Simulation summary

According to r2SCAN with HSE06 band edges, Ta on Si's site in beta-Si3N4 (space group P63/m) (in the growth that favours it most, with chemical potentials relative to the elements of -1.67 eV for Ta and -1.6 eV for Si) (remark: an unsure finite-size correction; not checked against measurements) has an E_f(q = -4, E_F = E_VBM) of 22.78 eV and an E_f(q = -5, E_F = E_VBM) of 28.97 eV.

According to r2SCAN+rVV10, the reaction O-SiHMe(OEt)* + H2O → O-SiHMe(OH)* + EtOH (co-reactant's ligand exchange; following O-H* + SiHMe(OEt)2 → O-SiHMe(OEt)* + EtOH; the grafted Si is bonded to one O of the surface) on amorphous SiO2 with 4.1 OH per nm² (1.45 nm² cell) (remark: this method missed its lab check on barriers; one patch of a glass that a learned potential made) has an E_a (relative to the adsorbed state) of 0.92 eV, a saddle-point energy relative to the separated reactants of 0.43 eV and an activation energy of the reverse reaction starting from the adsorbed products of 0.63 eV.

At the PBEsol on HSE06 geometries level, a Cr substitutional on Ga in indium gallium zinc oxide (InGaZnO4) (space group P2/m, #10) (Ga and Zn ordered in rows, charge +2, spin 1/2, about Cs symmetry, nucleus: O with 1 Cr at 1.80 Å and 3 In at 2.26 to 2.40 Å, 1.8 Å from the atom with the most spin) shows an a_iso(¹⁷O) of 0.89 MHz, a ¹⁷O anisotropic hfi parameter (A∥ − a)/2 of -7.83 MHz, a ¹⁷O C_Q of -2.37 MHz and a net spin within the atom's Voronoi cell of 0.031 electrons.

At the rev-vdW-DF2 level, adsorbed TiBr4 on the Al-terminated γ-TiAl(110) surface shows an adsorption-induced change in zero-point energy of 0.01 eV, a net adsorbate charge (Bader partitioning of the electron density) of -1.62 e, a ΔΦ (after minus before adsorption) at one adsorbate per 1.37 nm² of 0.40 eV and a harmonic ν_max of the adsorbate of 239 cm^-1.

According to transition-state theory on r2SCAN+rVV10, the reaction C3H9Si* + H2 → C3H10Si + H* at a full inhibitor layer of chlorotrimethylsilane (bound by SiMe3Cl → SiC3H9* + Cl*; 2.2 per nm²) on clean (100)-oriented TiN surface (surface cell area 1.78 nm², p = 10 Pa) (remark: this method missed its lab check on layers' densities and losses) has a log10 of the back-reaction rate constant in s⁻¹ at 250 °C of 4.3, an E_a for desorption of the gaseous product (Arrhenius, 250 °C) of 0.80 eV, a base-10 logarithm of the Arrhenius A factor for release of the gaseous product from the surface, in s⁻¹, at 250 °C of 17.1, a log10[k_des(product) (s⁻¹)] at 250 °C of 9.4 and a log10 of the reactive sticking probability at 250 °C of -9.2.

According to DFT (r2SCAN), zinc-blende-type ZnO alloyed with Mg at a cation fraction of 50% (σ = 0, single SQS configuration, Zn24Mg24O48) (remark: not checked against measurements) has a total energy relative to the wurtzite structure of 30.2 meV per formula unit.

At the ωB97M-V//ωB97X-D3(BJ) level, the gas-phase ion-pair formation e⁻ + MoCl4(OEt) → MoCl4⁻ + OEt⁺ (rearranged) + e⁻ (remark: not checked against measurements; far from the other functionals) shows a thermochemical threshold at 0 K of 5.52 eV.

According to rev-vdW-DF2//r2SCAN+rVV10, the reaction Br* + H* → HBr(g) (recombinative desorption) at two neighbouring atoms of a step's edge (Ge-Br and Ge-H) on H-covered Si(001)-(2×1) with unrebonded SB step edges, apart from the reacting sites (lateral cell area of 4.73 nm²) (remark: not checked against measurements; a state with two lone dangling bonds may have a lower, spin-polarized form; its electronic state is in doubt) has a reaction energy with products at infinite separation of 2.45 eV and a desorption energy of the gaseous product of 0.37 eV.

According to PBEsol on rescaled r2SCAN geometries, a free-standing 0.84 nm thick (001) film of NiSi (space group Pnma) (12 atomic layers, both faces Si-terminated and cut 0.59 Å above the next Ni layer, with 5.9 H atoms/nm² adsorbed in an ordered layer on the top face, 300 K, current along [100]) (remark: not checked against measurements) has a ballistic conductance normalised to width of 3.89 G₀/nm, a ballistic conductance per unit cross-sectional area of 0.361 ×10¹⁵ S/m², a ballistic conductance per unit area relative to bulk of 0.552 and a ratio of electrical conductivity to that of the bulk for a common constant relaxation time of 0.229.

At the one-shot HSE06 on r2SCAN+rVV10 orbitals and geometries level, a free-standing (010) slab of polar orthorhombic (Pca21) ZrO2 with 7 cation layers (bare slab, polar direction along c) (remark: not checked against measurements) shows a surface formation energy (mean of both faces) of 1.77 J m⁻², an E_rel (reference: bulk monoclinic P21/c) of 485.1 meV per cation and a total energy of the corresponding bulk phase relative to the bulk m-phase (P21/c) of 62.4 meV per cation.

At the r2SCAN-D4//ωB97X-D3(BJ) level, the loss of O⁻ from F3NO on gas-phase electron attachment to leave neutral NF3 (remark: not checked against measurements) shows a thermochemical threshold at 0 K of 1.85 eV.

At the DFT (r2SCAN) level, a Rh substitutional on Sn in rutile SnO2 (q = -1) shows an average partial charge from Bader analysis of 2 oxygen atoms 2.0 Å away from the defect center of -1.18 e, an average partial charge from Bader analysis of 4 oxygen atoms 2.1 Å away from the defect center of -1.19 e, an average partial charge from Bader analysis of 2 tin atoms 3.2 Å away from the defect center of 2.56 e, an average partial charge from Bader analysis of 4 oxygen atoms 3.6 Å away from the defect center of -1.29 e and an average partial charge from Bader analysis of 3 tin atoms 3.7 Å away from the defect center of 2.56 e.